DFT results

Within r²SCAN+rVV10, α-GeTe (space group R3m) is found to have an energy difference ΔE vs. the rock salt (B1) structure of -27.70 meV per atom.
zinc-blende scandium nitride was studied in PBE, where its energy difference ΔE vs. the rock salt (B1) structure equals 303.8 meV per atom.